crystal  space group  case  theory  remark  result
LiPtCu6 intermetallic  Fm-3m  spin-orbit: if heavy  the Boltzmann equation for a metal (on r2SCAN's electron-phonon coupling, with PBEsol's spin-orbit correction)  -  intrinsic (phonon-limited) resistivity ρ_e-ph at T = 300 K (r²SCAN plus SOC correction, if any) 6.24 μΩ cm; r2SCAN electron-phonon resistivity at 300 K in the lowest-resistivity direction, including any SOC correction 6.24 μΩ cm; r2SCAN electrical resistivity anisotropy ratio (max/min, including any SOC correction) 1.00; r2SCAN electron mean free path at 300 K, including any spin-orbit correction 21.6 nm; electron momentum relaxation time at 300 K (Drude model) 28.8 fs; electrical resistivity of a square nanowire 8 nm wide at 300 K (r2SCAN, with any SOC correction) 22.3 μΩ cm
aluminum niobium oxide AlNbO4  I4_1md  -  r²SCAN  -  ρ_calc 4.94 g/cm^3; decomposition energy (negative if stable) 58 meV per atom; cohesive energy 6.58 eV atom⁻¹
BeSeO4  I-4  -  r2SCAN+rVV10  -  magnetization M 0.00 Bohr magnetons per atom
molybdenum oxide Mo2O3  R-3c  (01-12) surface plane  r²SCAN  -  surface energy 1.86 J/m2
barium copper molybdenum oxide Ba2CuMoO6  I4/mmm  -  HSE06  without scattering by spins  κ_L along a at 300 K (HSE06, BTE) 5.03 W/(m·K); κ_ph,b (300 K, HSE06 BTE) 5.03 W/(m·K); lattice thermal conductivity along the c axis at 300 K (BTE, HSE06) 2.75 W/(m·K); orientation-averaged phonon thermal conductivity at 300 K excluding phonon-isotope scattering (BTE with the HSE06 hybrid functional) 4.30 W/(m·K); maximum directional lattice thermal conductivity κ_lat at T = 300 K (BTE with HSE06 force constants) 5.03 W/(m·K)
Mg5Rh6Tl  Immm  -  r²SCAN  -  V/N 15.2 Å^3/atom
IrPt intermetallic  R-3m  -  the bands' velocities (r2SCAN, with PBEsol's spin-orbit correction)  -  ω_p (r2SCAN + SOC correction, if any) 6.98 eV
Sc3Pt4Zn intermetallic  P4/mmm  -  r²SCAN  -  current spin polarization P (majority minus minority) 0.00 %; minimum directional plasma frequency 2.74 eV; maximum directional plasma frequency ω_p,max 6.58 eV; ρλ figure of merit 11.7 10⁻¹⁶ Ω m²; ρλ figure of merit along the optimum axis 8.5 10⁻¹⁶ Ω m²; resistivity–mean free path product along the least favorable axis 49.0 10⁻¹⁶ Ω m²
Te3S  P3_121  temperature: 300  r2SCAN+rVV10  -  max. principal κ_L (300 K, BTE, r2SCAN) 1.77 W/(m·K); r2SCAN-BTE orientationally averaged lattice thermal conductivity at 300 K in the isotopically pure limit 1.21 W/(m·K); Γ_4ph/Γ_total of heat-carrying phonons at 300 K (r2SCAN, BTE) 8.0 %; phonon mean free path at 50% cumulative lattice thermal conductivity at 300 K (BTE, r2SCAN) 22.5 nm; lattice thermal conductivity κ_a at 300 K from r2SCAN BTE calculations 0.92 W/(m·K); κ_L along b at 300 K (r2SCAN, phonon BTE) 0.92 W/(m·K)
RbBaYWO6  P4/nmm  -  r²SCAN  -  lattice thermal conductivity κ_a at 300 K from r2SCAN BTE calculations 5.80 W/(m·K); κ_L along b at 300 K (r2SCAN, phonon BTE) 5.80 W/(m·K); c-axis phonon thermal conductivity κ_ph at T = 300 K (Boltzmann transport equation, r²SCAN meta-GGA) 4.81 W/(m·K); phonon mean free path at 50% cumulative lattice thermal conductivity at 300 K (BTE, r2SCAN) 17.8 nm; r2SCAN-BTE orientationally averaged lattice thermal conductivity at 300 K in the isotopically pure limit 5.52 W/(m·K); Γ_4ph/Γ_total of heat-carrying phonons at 300 K (r2SCAN, BTE) 9.8 %
B2O3  Aea2  -  DD-RSH-CAM  -  theoretical difference between the lowest direct and fundamental band gaps (E_dir − E_g) in DD-RSH-CAM 0.00 eV
Rb2BaGeTe4  P2_13  -  HSE06  -  theoretical band gap 1.65 eV